| Compound | Symmetry | Case | Theory | Remark | Result |
|---|---|---|---|---|---|
| tetragonal hafnia | - | Au atom occupying a Hf lattice site (AuHf) | hybrid DFT (HSE06) | this charge state isn't settled | distance from the Au atom to its nearest neighbour, O (charge -3) 2.40 Å; displacement of the Au atom from the lattice site (charge -3) 0.02 Å |
| cubic yttria | Ia-3 | interstitial Au atom (Au_i) | hybrid DFT (HSE06) | the guest may have taken a host atom's site | distance from the Au atom to its nearest neighbour, O (charge -1) 2.34 Å |
| beta-gallium(III) oxide | C2/m | interstitial Au atom (Au_i) | DD-RSH-CAM | this charge state isn't settled | distance from the Au atom to its nearest neighbour, O (charge +4) 1.90 Å; distance from the Au atom to its nearest neighbour, O (charge +3) 1.92 Å; distance from the Au atom to its nearest neighbour, O (charge +1) 1.96 Å |
| B1 magnesium oxide | - | interstitial Au atom (Au_i) | hybrid DFT (HSE06) | - | distance from the Au atom to its nearest neighbour, O (charge +3) 1.90 Å; distance from the Au atom to its nearest neighbour, O (charge +2) 1.91 Å; distance from the Au atom to its nearest neighbour, O (charge +1) 1.94 Å; distance from the Au atom to its nearest neighbour, O (charge 0) 2.22 Å; distance from the Au atom to its nearest neighbour, O (charge -1) 2.07 Å |
| polar orthorhombic zirconium dioxide | - | interstitial Au atom (Au_i) | DD-RSH-CAM | - | distance from the Au atom to its nearest neighbour, O (charge +4) 1.94 Å; distance from the Au atom to its nearest neighbour, O (charge +3) 1.94 Å; distance from the Au atom to its nearest neighbour, O (charge +2) 2.02 Å; distance from the Au atom to its nearest neighbour, O (charge +1) 2.08 Å |